First-principles data

We ran PET-OMat-S (machine-learned potential) on Al4BAs3Sb2 [R3m, #160] and found that its shear modulus (Hill average) is 30.56 GPa, its Young's modulus (Hill average) is 78.39 GPa, its elastic constant C11 is 94.85 GPa, its elastic constant C12 is 38.11 GPa, its elastic constant C13 is 35.90 GPa and its elastic constant C33 is 136.7 GPa. When TiNb2Al9 [Fmmm, #69] (under 7.5 GPa pressure) is calculated with r2SCAN, the volume is 14.9 Å³ per atom. We ran LDA on Cr2AlB [P63/mmc] (+0.8% uniaxial strain along [11-20]) and found that its density of states within about 0.2 eV of the Fermi level is 0.848 states/eV per atom, its energy relative to the unstrained cell is 0.561 meV/atom and its uniaxial stress, positive in tension is 2.130 GPa. When ordered Mg0.75Cd0.25O [Pmmm, #47] (+1.5% axial strain in the [100] direction) is calculated with PBEsol, the volume is 10.5 Å³ per atom. When ZrRuN [P4/nmm] is calculated with HSE06, the lowest optical phonon at the zone centre (negative if imaginary) is 137.9 cm⁻¹. When Ag2HgSiTeSe3 [Pmn21, #31] is calculated with MACE-MPA-0 (machine-learned potential), the volume is 28.3 Å³ per atom. When Y2InO [R-3m, #166] is calculated with PBEsol, the resistivity at 300 K is 24.2 μΩ cm. We ran r2SCAN on Na2MgSiS4 [I-42m, #121] and found that its static dielectric constant is 11.8.